Simulation summary

Sr3Sn2GeF18 [Immm]
functional: PBEsol
E_mix (ref. SrSnF6 and SrGeF6, both Fm-3m): 3.306 meV/atom